Calculated properties

At the BEEF-vdW level, RbHI2 (I4/mcm) shows a cell volume per atom of 41.2 Å3/atom.
According to r2SCAN+rVV10, HfSi (Pnma) (with the lattice vectors of TiSi) has an electronic DOS in a window of about ±0.2 eV centered on the Fermi energy of 0.179 states/eV per atom.
At the DFT-PBEsol level, SrAsH (R3m) shows a Debye temperature Θ_D from the average sound velocity of 271.7 K.
According to revTPSS, ZrMoSe2Te2 (P2/m) has an electronic DOS in a window of about ±0.2 eV centered on the Fermi energy of 0.599 states/eV per atom, a spin polarization near the Fermi level of -6.79 % and a largest on-site spin moment of 0.581 μ_B.